Simulation summary

When a C₆H₁₂N₂NiO₆(001) slab (space group P2₁, monoclinic) (H-terminated, with OH₂ (out of CONH₃), C (out of CH), COH, H (out of CH), CNH (out of CONH₃) and O beneath, from the bulk band edges) is calculated with r2SCAN+U+rVV10, the ionisation energy is 4.97 eV.
When a NiMnSe₂O₈(0001) slab (space group P3̄m1, trigonal) (O-terminated, with half a plane of Mn and Se beneath, from the bulk band edges) is calculated with r2SCAN+U, the ionisation energy is 6.95 eV.
We ran DFT-r2SCAN on an Os₂La₃O₁₀(001) slab (space group C2/m, monoclinic) (O-terminated, with La beneath, from the bulk band edges) and found that its ionisation energy is 3.76 eV.
We ran DFT-HSE06 on a Ga₂MgTeSe₃(001) slab (space group P1, triclinic) (terminated by half a plane of Ga, with 2 Se beneath, from the bulk band edges) and found that its ionisation energy is 6.82 eV.
When a BaGe₂S₅(100) slab (space group Fd3̄m, cubic) (S-terminated, with 2 S (out of Ge₂S₂), half a plane of Ba, 2 Ge (out of Ge₂S₂) and 4 S beneath, from the bulk band edges) is calculated with DFT-HSE06, the ionisation energy is 7.46 eV.
When the (10-12) surface of ScInW2O8 (space group P-3m1) (ending in half a plane of O over O, from the bulk band edges) is calculated with DFT-HSE06, the ionisation energy is 7.36 eV.
When a (100)-oriented surface of strontium nitrate (Sr(NO₃)₂) (space group Pa3̄, cubic) (terminated by 2 O, with N, O, Sr, O, N and O beneath, from the bulk band edges) is calculated with DFT-r2SCAN, the ionisation energy is 8.64 eV.
We ran DFT-HSE06 on the (110) surface of MgFe2O4 (space group Fd-3m) (ending in half a plane of O over half a plane of Fe, half a plane of O and MgFeO2, from the bulk band edges) and found that its ionisation energy is 7.12 eV.
When the (001) surface of ZnFe2(AsO4)2(OH)2 (space group P21/c) (ending in O over half a plane of Fe2O2 and AsO, from the bulk band edges) is calculated with DFT-HSE06, the ionisation energy is 8.15 eV.
When the (111) surface of ScWO4 (space group Cmmm) (ending in 2 O over ScW, from the bulk band edges) is calculated with DFT-HSE06, the ionisation energy is 5.34 eV.
We ran r2SCAN+rVV10 on a Tl₅Se₂I(101) slab (space group I4/mcm, tetragonal) (terminated by half a plane of Tl, with Se beneath, from the bulk band edges) and found that its ionisation energy is 4.12 eV.
When the (10-1) surface of Ca3Al2P4 (space group C2/c) (ending in Al over CaP, from the bulk band edges) is calculated with DFT-r2SCAN, the ionisation energy is 4.10 eV.
We ran DFT-r2SCAN on the (10-10) surface of ZnS (space group P63mc) (ending in Zn6S6 over Zn7S7, from the bulk band edges) and found that its ionisation energy is 6.59 eV. Experiment gives ZnS (phase not stated) an ionisation energy of 7.5 eV (photothreshold).
When a hexagonal lanthanum oxide(0001) slab (O-terminated, with La beneath, from the bulk band edges) is calculated with DFT-r2SCAN, the ionisation energy is 5.64 eV.
When an AlMnSm₃S₇(112̄0) slab (space group P6₃, hexagonal) (Sm-terminated, with SmS₂ beneath, from the bulk band edges) is calculated with DFT-HSE06 (remark: 4f levels left out), the ionisation energy is 4.60 eV.
We ran DFT-HSE06 on a (110)-oriented surface of gold(III) phosphate (AuPO₄) (space group C2/c, monoclinic) (terminated by half a plane of Au, with 2 O beneath, from the bulk band edges) and found that its ionisation energy is 9.01 eV.
We ran DFT-HSE06 on a (021)-oriented surface of lithium zinc silicate (Li₂ZnSiO₄) (space group P2₁/c, monoclinic) (terminated by 2 Li, with 2 O beneath, from the bulk band edges) and found that its ionisation energy is 7.32 eV.
We ran DFT-HSE06 on a WZn₂O₄(241̄) slab (space group C2/c, monoclinic) (terminated by half a plane of O, with Zn, ZnWO₂, half a plane of O and 2 O beneath, from the bulk band edges) and found that its ionisation energy is 5.90 eV.
We ran DFT-HSE06 on a PbCs₄O₃(100) slab (space group P2₁, monoclinic) (Cs-terminated, with Cs and O beneath, from the bulk band edges) and found that its ionisation energy is 2.15 eV.
When a 8H-silicon carbide(101̄0) slab (terminated by half a plane of Si₂C₂, with Si₃C₃ beneath, from the bulk band edges) is calculated with DFT-HSE06, the ionisation energy is 6.42 eV. In the lab, SiC (phase not stated) shows an ionisation energy of 6.46 eV (p-type; sum of electron affinity and band gap).
When a BeB₁₂C₂(101̄4) slab (space group R3̄m, rhombohedral) (terminated by 3 B, with 3 B and C beneath, from the bulk band edges) is calculated with DFT-r2SCAN, the ionisation energy is 5.61 eV.
We ran DFT-HSE06 on a (112̄0)-oriented surface of yttrium carbodiimide (Y₂(CN₂)₃) (space group R3̄c, rhombohedral) (terminated by CN₂ (out of CN₄), with 2 N (out of CN₄) and 2 C beneath, from the bulk band edges) and found that its ionisation energy is 7.85 eV.
We ran DFT-HSE06 on a ZrGa₂Ba₃O₈(112̄2) slab (space group P3̄m1, trigonal) (Ga-terminated, with BaO beneath, from the bulk band edges) and found that its ionisation energy is 5.47 eV.
When a Ga₂Ca₃P₄(100) slab (space group C2/c, monoclinic) (terminated by half a plane of Ca, with P beneath, from the bulk band edges) is calculated with DFT-r2SCAN, the ionisation energy is 2.34 eV.